Simulation summary

Zn2SeTe (space group R3m, No. 160), neutral missing Zn atom (v_Zn) (site 2 of 8), 48-atom cell
functional: HSE06
remark: doubtful: the run may have ended in a false, metastable or unconverged electronic or spin state
calculated energy of the lowest unoccupied state relative to the highest occupied state: 0.000 eV